Calculated properties

P randomly substituted for Si in MoSi$_2$ in I4/mmm (5.8 per 100 lattice sites, or 9% of the Si sites) was studied in PBEsol, where its atomic RMSD from ideal lattice sites equals 0.02 Å and its largest principal strain against the perfect crystal at equal volume (in any cell, uncertain by up to 2 points) equals 0.1 %.
Within PBEsol, chemical (antisite) disorder in NiSi$_2$ in Fm$\bar{3}$m (long-range order parameter 0.89, where 1 is ordered and 0 random) is found to have an atomic RMSD from ideal lattice sites of 0.12 Å and a largest principal strain against the perfect crystal at equal volume (in any cell, uncertain by up to 2 points) of 0.6 %.
Randomly distributed Au vacancies in AuAl in P2$_1$/m (6.0 per 100 lattice sites, or 12% of the Au sites) was studied in PBEsol (remark: the perfect host distorts too; a cell changed shape, which a film might not allow), where its atomic RMSD from ideal lattice sites equals 0.21 Å and its largest principal strain against the perfect crystal at equal volume (in any cell, uncertain by up to 2 points) equals 3.1 %.
Within PBEsol, randomly distributed Si vacancies in TaSi$_2$ in P6$_2$22 (12.2 per 100 lattice sites, or 18% of the Si sites) is found to have an atomic RMSD from ideal lattice sites of 0.27 Å and a largest principal strain against the perfect crystal at equal volume (in any cell, uncertain by up to 2 points) of 0.8 %.
Randomly distributed Ru vacancies in RuSi in Pm$\bar{3}$m (6.1 per 100 lattice sites, or 12% of the Ru sites) was studied in PBEsol, where its atomic RMSD from ideal lattice sites equals 0.09 Å and its largest principal strain against the perfect crystal at equal volume (in any cell, uncertain by up to 2 points) equals 0.3 %.
Mo randomly substituted for Ta in Ta$_2$N in P$\bar{3}$m1 (3.0 per 100 lattice sites, or 5% of the Ta sites) was studied in PBEsol, where its atomic RMSD from ideal lattice sites equals 0.03 Å and its largest principal strain against the perfect crystal at equal volume (in any cell, uncertain by up to 2 points) equals 0.4 %.
Randomly distributed Al vacancies in TiAl in P4/mmm (2.9 per 100 lattice sites, or 6% of the Al sites) was studied in PBEsol, where its atomic RMSD from ideal lattice sites equals 0.03 Å and its largest principal strain against the perfect crystal at equal volume (in any cell, uncertain by up to 2 points) equals 1.1 %.
Within PBEsol, Cu randomly substituted for Ru in RuAl in Pm$\bar{3}$m (6.1 per 100 lattice sites, or 12% of the Ru sites) is found to have an atomic RMSD from ideal lattice sites of 0.06 Å and a largest principal strain against the perfect crystal at equal volume (in any cell, uncertain by up to 2 points) of 0.5 %.
Within PBEsol, Si randomly substituted for Zr in ZrSi in Cmcm (6.2 per 100 lattice sites, or 12% of the Zr sites) (remark: many defects may have changed form on relaxing; not fully relaxed) is found to have an atomic RMSD from ideal lattice sites of 0.24 Å and a largest principal strain against the perfect crystal at equal volume (in any cell, uncertain by up to 2 points) of 1.1 %.
Within PBEsol, randomly distributed V vacancies in VSi$_2$ in P6$_2$22 (5.8 per 100 lattice sites, or 17% of the V sites) is found to have an atomic RMSD from ideal lattice sites of 0.08 Å and a largest principal strain against the perfect crystal at equal volume (in any cell, uncertain by up to 2 points) of 0.4 %.
Randomly distributed Si vacancies in NiSi in Pnma (3.1 per 100 lattice sites, or 6% of the Si sites) was studied in PBEsol (remark: a cell changed shape, which a film might not allow), where its atomic RMSD from ideal lattice sites equals 0.10 Å and its largest principal strain against the perfect crystal at equal volume (in any cell, uncertain by up to 2 points) equals 5.7 %.
Cl randomly substituted for N in Mo$_2$N in I4$_1$/amd (6.2 per 100 lattice sites, or 19% of the N sites) was studied in PBEsol (remark: the perfect host distorts too; even the perfect host changes shape in PBEsol, so it may not keep this structure; a cell changed shape, which a film might not allow; not fully relaxed), where its atomic RMSD from ideal lattice sites equals 0.25 Å and its largest principal strain against the perfect crystal at equal volume (in any cell, uncertain by up to 2 points) equals 3.5 %.